Simulation summary

* Mo(110), with half a layer of O in threefold hollows (2×1), RuO4 adsorbed, 1.12 nm² cell: r2SCAN+rVV10 (remark: a bond of the adsorbed molecule is much longer than in the gas; includes a rearrangement of the surface) d_min(Ru_molecule–Mo_surface) 2.78 Å